Calculated properties

When an O vacancy near the interface of SiO₂-on-Si(001) (structure model 2) (1.4 Å into the Si from interface 1, total charge 0, reaction: Si-Si + HCl → Si-Cl + H-Si) is calculated with HSE06 + transition-state theory with a kT/h prefactor (remark: one path at one site in one model; may include a change elsewhere in the stack; not checked against measurements), the log10(k_forward [s⁻¹]), ZPE included, at 125 °C is -5.3, the log10(k_forward [s⁻¹]), ZPE included, at 400 °C is 2.3, the common logarithm of the zero-point-corrected back-reaction rate in s⁻¹ at 125 °C is -4.2 and the common logarithm of the zero-point-corrected back-reaction rate in s⁻¹ at 400 °C is 3.0.
We ran r2SCAN + transition-state theory with a kT/h prefactor on a Si dangling bond backed by two Si and one Ge near the SiO₂/Si₀.₇₅Ge₀.₂₅(110) interface, with the Si₀.₇₅Ge₀.₂₅ strained to Si (0.8 Å into the Si0.75Ge0.25 from interface 2, total charge +1, reaction: Si-H + H on an anion → bare Si + H2) (remark: one path at one site in one model; the H2 is bound to the site; the reactants have a lower arrangement; the same calculation in HSE06 missed its lab check) and found that its log10(k_forward [s⁻¹]), ZPE included, at 125 °C is 9.2 and its log10(k_forward [s⁻¹]), ZPE included, at 400 °C is 10.9.
When an O vacancy near the interface of nitrided SiO2 on the polar faces of 4H-SiC (0.4 Å into the amorphous SiO2 from interface 1, the Si face, (0001), of 4H-SiC against nitrided SiO2, total charge 0, reaction: Si-Si + HF → Si-F + H-Si) is calculated with r2SCAN+rVV10 + transition-state theory with a kT/h prefactor (remark: one path at one site in one model; may include a change elsewhere in the stack; not checked against measurements), the log10(k_forward [s⁻¹]), ZPE included, at 125 °C is 2.4, the log10(k_forward [s⁻¹]), ZPE included, at 400 °C is 6.9, the common logarithm of the zero-point-corrected back-reaction rate in s⁻¹ at 125 °C is -16.7 and the common logarithm of the zero-point-corrected back-reaction rate in s⁻¹ at 400 °C is -4.4.